Simulation summary

Formula	Space group	Case	experiment	Theory	Remark	Result
WC-type HfN	-	-	-	DFT (PBE)	-	density of states within about 0.2 eV of the Fermi energy 0.751 states/eV per atom; mean magnitude of the group velocity on the Fermi surface 3.470 10⁵ m/s
ordered In0.5Ga0.5Se	No. 160	+3.6% uniaxial strain along [11-20]	-	HSE06@PBE	-	calculated band gap Eg 0.50 eV
ordered Ge1.5Si1.5N4	No. 146	+1.5% uniaxial strain along [0001]	-	DFT (PBE)	-	mean transverse strain ε_trans -0.284 %
B3 In1 N4	No. 44	-	-	DFT (PBE)	doubtful: the gap is so narrow that the bands may be crossed or inverted	calculated lowest direct band-gap energy E_dir 0.718 eV
Cd4Zn3Te7	Imm2	-	-	PET-OMAD-S+D3(BJ) (machine-learned potential)	-	heat of formation -0.28 eV/atom
ordered Si0.5Ge0.25Sn0.25	No. 156	-	-	r2SCAN meta-GGA	without LO-TO splitting	ω_max(Γ) 385 cm-1
ordered Sc0.5In0.5N	No. 166	-	-	mBJ	-	electron band mass 0.86 m_0
ordered Mo0.75W0.25Te2	No. 44	-	-	DFT-LDA	doubtful	electron band mass 0.51 m_0
ilmenite-type LiNbO3	R-3	-1.5% biaxial strain in the (0001) plane	unstrained LiNbO3 (R3c): smallest direct gap 3.9 eV (single crystal, 298 K, direct transition)	HSE06@PBE	-	calculated lowest direct band-gap energy E_dir 5.921 eV
Cu2 Ge1 V1	No. 123	-	-	SevenNet-l3i5 (machine-learned potential)	-	C44 59.17 GPa; polycrystalline Poisson's ratio ν (Hill average) 0.385
Ni3Ag3In2	Pm	-	-	PET-OMat-S (machine-learned potential)	-	volume 15.8 Å³ per atom
WRu2Co	P4/mmm	-	-	MACE-MPA-0 (machine-learned potential)	-	minimum optical phonon frequency ω_min at the Γ point (imaginary modes negative) 123.8 cm-1